formula, symmetry, system, method, remark, result, experimental value
ordered Hf0.5Zr0.5WMo, No. 44, -, SevenNet-0 (machine-learned potential), -, heat of formation -0.3 eV/atom, -
CaKCO3F, No. 187, under biaxial strain of -2% in the (0001) plane, DFT-r2SCAN, -, m_e* 0.61 m₀, -
AuPtMnCo2Al5, No. 6, -, PET-OMat-S (machine-learned potential), without LO-TO splitting, maximum zone-center phonon frequency (no LO-TO splitting) 359 cm-1, -
SnSi5, No. 44, -, revTPSS, doubtful: the gap is so narrow that the bands may be inverted, m_e* 0.26 m₀, -
ordered W0.5Mo0.5C, No. 25, -, DFT-PBEsol, -, electronic density of states near the Fermi level (within about 0.2 eV) 0.185 states/eV per atom; ⟨v_F⟩ 5.113 10⁵ m/s, -
double perovskite AgCs2AsCl6, -, -, DFT-PBE, -, ρ_calc 3.718 g cm⁻³; nearest-neighbor distance averaged over all atoms 2.798 Å; cell length a 10.57 Å; mean distance between the arsenic site and the 6 closest atoms 2.536 Å, -
Sr2RuSnO6, C2/m, +1% biaxial strain in the (100) plane, MACE-MPA-0 (machine-learned potential), -, ΔE vs. the undeformed cell 2.051 meV/atom; half-trace of the in-plane stress tensor (compression negative) 2.452 GPa, -
InCuO, Cmme, -, DFT-PBEsol, -, distance from oxygen to the furthest atom in its first coordination sphere 1.819 Å, -
NiHgO2, No. 166, -, DFT-PBEsol, -, electronic density of states near the Fermi level (within about 0.2 eV) 0.495 states/eV per atom; ⟨v_F⟩ 3.076 10⁵ m/s, -
Cd2TeS, P-4m2, -, BLYP, without LO-TO splitting, maximum zone-center phonon frequency (no LO-TO splitting) 205 cm-1, -
Ni2CoIrSi4, No. 6, under biaxial strain of -1.5% in the (001) plane, MACE-MPA-0 (machine-learned potential), -, ΔE vs. the undeformed cell 5.069 meV/atom; half-trace of the in-plane stress tensor (compression negative) -4.370 GPa, -
NiAs-type CrTe, P63/mmc, +2.25% shear strain between [11-20] and [0001], DFT (LDA), -, electronic density of states near the Fermi level (within about 0.2 eV) 0.737 states/eV per atom; ⟨v_F⟩ 3.699 10⁵ m/s; spin polarisation near the Fermi level 37.36 %; maximum spin magnetic moment on a single atom 3.376 Bohr magnetons; ΔE vs. the undeformed cell 1.789 meV/atom; shear stress 1.226 GPa, "unstrained CrTe (NiAs type, P63/mmc): ordered moment 2.45 μB (for Cr)"
Ni3CoB2, No. 42, under biaxial strain of +1.5% in the (001) plane, DFT-PBE, -, cell length a 4.299 Å; length of lattice vector b 7.143 Å; lattice constant c 6.966 Å; ρ_calc 7.968 g cm⁻³; nearest-neighbor distance averaged over all atoms 2.131 Å; shortest center-to-vertex distance in the B coordination polyhedron 2.118 Å, -
cubic perovskite CoSrO3, No. 221, -, DFT-PBEsol, -, electronic density of states near the Fermi level (within about 0.2 eV) 0.674 states/eV per atom; spin polarisation near the Fermi level -73.99 %; maximum spin magnetic moment on a single atom 1.902 Bohr magnetons, "ordered moment 2.5 μB (cubic perovskite, single crystal, for Co, high-pressure synthesis)"
InGa2As3, P3m1, -, DFT-PBEsol, -, ρ_calc 5.406 g cm⁻³; nearest-neighbor distance averaged over all atoms 2.484 Å; cell length a 4.091 Å; lattice constant c 20.31 Å; mean distance between the arsenic site and the 4 closest atoms 2.518 Å, -
BiSbS3, No. 160, -, MACE-MPA-0+D3(BJ) (machine-learned potential), -, cell volume per atom 25 A^3/atom, -
Ge2As2Te5, P-3m1, -2% biaxial strain in the (0001) plane, HSE06@PBE, -, calculated band gap 0.4 eV, -
WTiS3Se, No. 156, under biaxial strain of +1.5% in the (0001) plane, DFT-r2SCAN, doubtful, electronic density of states near the Fermi level (within about 0.2 eV) 0.248 states/eV per atom, -
WTa, No. 74, -, DFT-PBE, -, calculated band gap 0.0 eV, -
Cs, P63/mmc, -, rSCAN, -, electronic density of states near the Fermi level (within about 0.2 eV) 1.205 states/eV per atom; ⟨v_F⟩ 5.655 10⁵ m/s, -
EuYbMg4Bi4, C2/m, -, DFT-PBEsol, -, ρ_calc 7.095 g cm⁻³; nearest-neighbor distance averaged over all atoms 2.976 Å; cell length a 17.22 Å; length of lattice vector b 4.742 Å; lattice constant c 8.198 Å; β (conventional cell) 118.4 deg, -
Sn2NbS6, No. 164, -, rev-vdW-DF2, -, electronic density of states near the Fermi level (within about 0.2 eV) 0.275 states/eV per atom, -
ordered In0.75Al0.25P, No. 160, -, SCAN, doubtful: it includes the strain energy of another functional's geometry, heat of formation -0.4 eV/atom, -
Au4N3Cl3, No. 5, -, PBE+D4, -, heat of formation 0.7 eV/atom, -
Ge2SbGaTe5, P3m1, -4.5% biaxial strain in the (0001) plane, DFT-r2SCAN, doubtful, electronic density of states near the Fermi level (within about 0.2 eV) 0.351 states/eV per atom, -
Al2CuPt2Ir, No. 115, -, MS2, doubtful: it includes the strain energy of another functional's geometry, heat of formation -0.2 eV/atom, -
ordered Hf0.25Zr0.25Ti0.5Si, No. 6, under biaxial strain of +3.6% in the (001) plane, RPBE, -, electronic density of states near the Fermi level (within about 0.2 eV) 0.324 states/eV per atom; ΔE vs. the undeformed cell 31.27 meV/atom; half-trace of the in-plane stress tensor (compression negative) 8.167 GPa, -
CuLa, No. 62, -, DFT-r2SCAN, -, ρ_calc 6.831 g cm⁻³; nearest-neighbor distance averaged over all atoms 2.777 Å; cell length a 7.607 Å; length of lattice vector b 4.631 Å; lattice constant c 5.588 Å; mean distance between the copper site and the 2 closest atoms 2.619 Å, -
ordered Si0.5Ge2.5N4, No. 6, uniaxially strained by -0.75% along [001], HSE06@PBE, -, calculated minimum direct band gap 4.082 eV, -
6H-SiC, No. 186, under biaxial strain of +1.5% in the (0001) plane, DFT-PBEsol, -, directional harmonic mean hole mass ⟨1/m_h*⟩⁻¹ 0.506 m₀; ΔE vs. the undeformed cell 8.308 meV/atom; half-trace of the in-plane stress tensor (compression negative) 8.400 GPa, "unstrained SiC (6H, P63mc): hole mass 1 m_e"
Ga6P4SbAs, Pm, "-3.6% biaxial strain in the (001) plane, other dimensions held", DFT-PBEsol, doubtful: the gap is so narrow that the bands may be inverted, m_e* 0.26 m₀, -
ordered Si2.5Ge0.5C2, No. 8, "+1% [100] uniaxial strain, lateral dimensions fixed", DFT-PBE, -, electronic density of states near the Fermi level (within about 0.2 eV) 0.100 states/eV per atom; ΔE vs. the undeformed cell 1.424 meV/atom; uniaxial stress (tension positive) 3.646 GPa, -